{"compound": "Se₂O₅", "space_group": "P2₁/c", "method": "r²SCAN+D4", "bulk modulus B [GPa]": 21}
{"compound": "TlCuHfTe3", "space_group": "Cmcm", "method": "r²SCAN+rVV10", "bulk modulus B [GPa]": 38}
{"compound": "Nb9AuIn", "space_group": "I4mm", "method": "DFT-r2SCAN", "bulk modulus B [GPa]": 170}
{"compound": "TlCuO2", "space_group": "R-3m", "method": "r²SCAN+U", "bulk modulus B [GPa]": 111}
{"compound": "Be₂BO₂(BO₃)", "space_group": "Ima2", "method": "DFT-r2SCAN", "bulk modulus B [GPa]": 147}
{"compound": "Y₃N₂S", "space_group": "P3̄m1", "method": "DFT-r2SCAN", "bulk modulus B [GPa]": 137}
{"compound": "Sc₃CuAl₇Ge", "space_group": "Pmmm", "method": "DFT-r2SCAN", "bulk modulus B [GPa]": 96}
{"compound": "NaAgCu₂O₄", "space_group": "P1̄", "method": "r²SCAN+U", "bulk modulus B [GPa]": 91}
{"compound": "LaAg₈Zn₄", "space_group": "I4/mmm", "method": "DFT-r2SCAN", "bulk modulus B [GPa]": 94}
{"compound": "MgBe₂N₂", "space_group": "P3̄m1", "method": "DFT-r2SCAN", "bulk modulus B [GPa]": 198}
{"compound": "Lu₂GaSi", "space_group": "Amm2", "method": "DFT-r2SCAN", "bulk modulus B [GPa]": 91}
{"compound": "scheelite-type SrMoO₄", "space_group": "I4₁/a", "method": "DFT-r2SCAN", "bulk modulus B [GPa]": 73, "experiment": "bulk modulus = 73 GPa"}